single oxygen vacancy near the interface between (100)-oriented orthorhombic HfO2 and the amorphous Al2O3 beneath it, interface 2, 2.8 Å deep in orthorhombic HfO2, Hf coordination 4 by TASK (remark: one site in one model; a metastable level in HSE06; a nearby site is lower; a lower state of another sort isn't counted; the same calculation in HSE06 missed its lab check) => ε(+2/+1) − E_VBM (orthorhombic HfO2) 3.38 eV
TS3 structure on the aqueous-phase pathway for Ge–Si scission of Ge(SiH3)(OH)2-SiH3 (a molecular model of SiGe) by the OH⁻ anion, 4 further explicit waters, etchant at 1 mol/L, associative path; at this point: H transfer by ωB97M-V/SMD//B3LYP-D4 => intrinsic atomic orbital partial charge on the central germanium atom 1.29 e, q_IAO(leaving Si) -0.04 e
Al4Sb3As (P-43m, #215), silver substitutional on aluminum, alloy with an ordered atomic arrangement by r2SCAN+rVV10 => Q_Bader(Ag), q = -2 -0.08 e
SiO2 (amorphous, OH surface density 4.1/nm²), etch step (*O)SiCl3 + HCl(g) → *OH + SiCl4(g) (HCl breaking the last Si-O back bond; once the site has reacted with 2 HCl), attack on the 1.61 Å bond of the Si with pre-reaction bonds to O (1.61 Å) and Cl (2.01, 2.03, 2.04 Å), in a cell of 1.45 nm² by HSE06-D3(BJ)//r2SCAN+rVV10 (remark: one patch of a glass that a learned potential made; one site of one small amorphous model; the surface is metastable, as it has a lower form) => calculated pre-reaction bandgap of the thin slab with surface states 7.50 eV, slab HOMO energy vs. vacuum before the reaction step -9.00 eV, LUMO level of the slab before the etch step (E_vac = 0) -1.50 eV, calculated HOMO–LUMO gap of the thin slab after the step (including surface states, any gaseous product removed) 7.56 eV, highest occupied energy level of the slab relative to vacuum after the reaction step and removal of any gaseous product -8.95 eV, E_LUMO − E_vac of the slab (after the step, any gaseous product desorbed) -1.39 eV
Cl-covered GaN(0001), θ = 0.75 per top Ga atom, recoil ejection of Cl from the surface, Cl atom 0.24 Å below the topmost atom, with 2 Cl-Ga bonds to the surface, recoil along the outward surface normal, 1.05 nm² cell, 0 K by r2SCAN molecular dynamics (remark: not checked against measurements) => outward kinetic energy of escaped chlorine (estimated, 4.939 eV recoil) 0.29 eV, outward kinetic energy of escaped chlorine (estimated, 6.403 eV recoil) 1.76 eV
wurtzite CdSe (P63mc, #186), beryllium substitutional on cadmium, chemical potentials referenced to the elemental phases by DFT-HSE06 (remark: not checked against measurements) => midgap formation energy -0.04 eV, equilibrium charge state for a mid-gap Fermi level 0.00 e, formation energy in the 0 charge state with the Fermi level at the valence band maximum -0.04 eV
non-crystalline In–Ga–Zn oxide with [In]:[Ga]:[Zn] = 1:3:2, O atom (bonded to 1 In, 2 Ga and 1 Zn; to 1 In, 1 Ga and 1 Zn without the defect; 3.64 Å from the defect) at an O vacancy (charge 0; the missing O was bonded to 2 Ga and 2 Zn; nearest metals Zn at 1.5 Å, Ga at 1.5 Å, Zn at 2.3 Å, Ga at 2.3 Å and Ga at 3.5 Å) by LAK on r2SCAN geometries (remark: such values missed their lab check; a learned potential made the glass; the sign means little, as η is near 1) => C_Q(¹⁷O) 3.04 MHz
beta-Si3N4, technetium substitutional on silicon, charge 0, spin 1/2, about Cs symmetry, nucleus: Tc with 4 N at 1.87 to 2.02 Å, part of the defect and with the most spin by DFT-HSE06 => net unpaired spin inside the atomic Voronoi polyhedron 0.736 electrons, l = 0 projected spin population in the atom's PAW sphere 0.003 electrons, d-orbital spin population in the atom's PAW sphere 0.690 electrons
reaction HfH(cyclo[CCHCHCHCH])Cl* → HfH(cyclo[CCHCHCHCH])* + Cl* on Hf/N-terminated HfN(100) by rev-vdW-DF2 (remark: this method puts whole depositions too far uphill) => energy of reaction with all species adsorbed separately 0.71 eV
non-crystalline In–Ga–Zn oxide with [In]:[Ga]:[Zn] = 1:4:1, O atom (bonded to 2 Ga; 2.61 Å from the defect) at an O vacancy holding one H (charge +1; as H on metal; the missing O was bonded to 2 Ga and 1 Zn; nearest metals Ga at 1.7 Å, Ga at 2.2 Å, Zn at 2.7 Å, Ga at 2.9 Å and Ga at 3.5 Å) by DFT-r2SCAN (remark: such values missed their lab check; a learned potential made the glass; the sign means little, as η is near 1) => C_Q(¹⁷O) 4.82 MHz, EFG asymmetry parameter η 0.96
(Ca, O)-codoped rock-salt AlN with 2.08% of the cations replaced by Ca and 2.08% of the anions by O, zero pressure, one Al47CaN47O SQS by DFT-r2SCAN (remark: the same calculation in HSE06 missed its lab check) => calculated band gap (counting any defect levels) 5.26 eV
GaP, complex of a cadmium substitutional on gallium and a cadmium substitutional on gallium, charge -1, spin 1/2, about C2v symmetry, nucleus: P with 3 Ga at 2.33 to 2.35 Å and 1 Cd at 2.53 Å, 3.92 Å from the atom with the most spin, mean of 2 alike by DD-PBE0 on HSE06 geometries => net unpaired spin inside the atomic Voronoi polyhedron 0.117 electrons